{"formula": "KYS2", "sg": "R-3m, rhombohedral", "case": "lattice fixed to that of KLaS2", "xc": "PBEsol", "me* [m_e]": 0.68}
{"formula": "LuScH4F2", "sg": "I4/mmm, tetragonal", "xc": "r2SCAN", "me* [m_e]": 0.85}
{"formula": "MgPb3S4", "sg": "C2/m, monoclinic", "case": "(001) plane strained biaxially by +2%", "xc": "rSCAN", "me* [m_e]": 0.28}
{"formula": "C3H9ClSi", "sg": "P2_1/m, monoclinic", "case": "(100) plane strained biaxially by +2%", "xc": "rVV10", "me* [m_e]": 0.53}
{"formula": "Hf2S2SeTe", "sg": "Cm", "case": "Cm order with 50% unlike pairs", "xc": "r2SCAN+rVV10", "remark": "doubtful: the gap is so narrow that the bands may be inverted", "me* [m_e]": 0.93}
{"formula": "Kr", "sg": "Fm-3m, cubic", "case": "under 4 GPa pressure", "xc": "rVV10", "me* [m_e]": 0.35, "experiment": "Kr (solid, Fm-3m) at ambient pressure: electron mass = 0.5 m_e (from Wannier series of methyl iodide impurity, impurity absorption spectra)"}
{"formula": "4H-SiC", "xc": "MS2", "me* [m_e]": 0.35, "experiment": "electron mass = 0.4 m_e (4H, per valley with 3 valleys, used for Richardson constant on (0001))"}
{"formula": "Sr2PI", "sg": "R-3m, rhombohedral", "case": "lattice fixed to that of Sr2AsI", "xc": "HSE06", "me* [m_e]": 0.46}
{"formula": "Sr3SiH2", "sg": "Cmcm, orthorhombic", "xc": "PBEsol", "remark": "doubtful: the gap is so narrow that the bands may be inverted", "me* [m_e]": 0.15}
{"formula": "CsHgTlCl6", "sg": "P312, trigonal", "case": "ε_[11-20] = +1%, uniaxial", "xc": "AM05", "me* [m_e]": 0.89}
{"formula": "C7H7NO2S4", "sg": "P21/c", "case": "at 2 GPa", "xc": "PBEsol+D3(BJ)", "remark": "doubtful", "me* [m_e]": 3.08}
{"formula": "C10H14O4Pt", "sg": "P-1", "case": "at 4 GPa", "xc": "r2SCAN+D3(BJ)-ATM+SOC", "me* [m_e]": 2.04}